N vacancy with added O near the interface of pseudomorphic Al0.25Ga0.75N on GaN(0001), 1.6 Å deep in GaN, interface 1, Ga-face (0001) GaN/Al₀.₂₅Ga₀.₇₅N
functional: HSE06
remark: one site in one model; shallow levels aren't counted
defect charge q stable over the whole GaN bandgap: 1 e